Cs2Te3(100) (Immm) (6.6 Å thick film) was studied in PET-MAD-S 1.6 (machine-learned potential), where its surface formation energy equals 0.4 J m⁻².
Ti2TaMo6(010) (C2/m) (13.2 Å thick film) was studied in DFT (PBEsol), where its surface formation energy equals 3.0 J m⁻².
Within DFT (PBEsol), Fe6PtPdNi2(110) (P4mm) (7.5 Å thick film) is found to have a surface formation energy of 2.4 J m⁻².
Within PET-OMAD-S (machine-learned potential), CsRbZn2P2(11-20) (P-3m1) (6.1 Å thick film) is found to have a surface formation energy of 0.5 J m⁻².
Within r2SCAN+D3(BJ), Zr4InSiC2(11-20) (P-6m2) (5.0 Å thick film) is found to have a surface formation energy of 2.3 J m⁻².
Within PET-OMat-S (machine-learned potential), the (100) surface of CeTiGe (I4/mmm) (8.0 Å film) is found to have a surface formation energy of 1.2 J m⁻².
The (110) surface of NbRh (P21/m) (9.5 Å film) was studied in HSE06 hybrid DFT (remark: doubtful: it includes the strain energy of another functional's geometry), where its surface formation energy equals 2.4 J m⁻².
YPd2Si2(100) (I4/mmm) (10.2 Å thick film) was studied in HSE06 hybrid DFT (remark: doubtful: it includes the strain energy of another functional's geometry), where its surface formation energy equals 1.7 J m⁻².
CrFeSi(110) (F-43m) (5.6 Å thick film) was studied in SevenNet-0 (machine-learned potential), where its surface formation energy equals 1.8 J m⁻².
Mg3Hf2TiN6(100) (C2/m) (6.6 Å thick film) was studied in HSEsol (remark: doubtful: it includes the strain energy of another functional's geometry), where its surface formation energy equals 1.3 J m⁻².
CaZrIr2(110) (P4/mmm) (6.8 Å thick film) was studied in HSE03 (remark: doubtful: it includes the strain energy of another functional's geometry), where its surface formation energy equals 1.7 J m⁻².
Within r2SCAN+rVV10, the (010) surface of PbZrO3 (P21/c) (11.1 Å film) is found to have a surface formation energy of 1.1 J m⁻².
Within r2SCAN meta-GGA, TiIr(010) (Cmcm) (4.1 Å thick film) (remark: doubtful: the cells may differ in a second way, such as a distortion that only some of them made, so their differences needn't come from the stated change) is found to have a surface formation energy of 2.4 J m⁻².
Within EAM (force field), Ag6Al(001) (C2/m) (6.3 Å thick film) is found to have a surface formation energy of 1.1 J m⁻².
Within SOGGA, Sc2C(11-20) (P-3m1) (6.6 Å thick film) (remark: doubtful: it includes the strain energy of another functional's geometry) is found to have a surface formation energy of 1.7 J m⁻².
The (001) surface of CoGaGe (P4/nmm) (10.9 Å film) was studied in DFT-LDA, where its surface formation energy equals 1.6 J m⁻².
Within DFT (PBEsol), Nb2CuC(11-20) (P6_3/mmc) (6.2 Å thick film) is found to have a surface formation energy of 2.4 J m⁻².
Within MACE-MPA-0 (machine-learned potential), Mg2Pd2In3(100) (C2/m) (4.6 Å thick film) is found to have a surface formation energy of 0.8 J m⁻².
The (11-20) surface of Zr4GaPN2 (P-6m2) (8.3 Å film) was studied in PET-OMat-S (machine-learned potential), where its surface formation energy equals 1.6 J m⁻².
ScIn2GaN4(010) (Cm) (8.0 Å thick film) was studied in r2SCAN+D3(BJ)-ATM (remark: doubtful: it includes the strain energy of another functional's geometry), where its surface formation energy equals 2.3 J m⁻².
Rh2Pt7(10-10) (P-31m) (8.2 Å thick film) was studied in r2SCAN meta-GGA, where its surface formation energy equals 2.2 J m⁻².
NbRuP(001) (Pnma) (7.1 Å thick film) was studied in BEEF-vdW (remark: doubtful: it includes the strain energy of another functional's geometry), where its surface formation energy equals 2.6 J m⁻².
Te(010) (P2_12_12_1) (12.7 Å thick film) was studied in PET-OMAD-S (machine-learned potential), where its surface formation energy equals 0.2 J m⁻².
Within r2SCAN meta-GGA, Nb5VW4(101) (P4/mmm) (9.4 Å thick film) is found to have a surface formation energy of 3.3 J m⁻².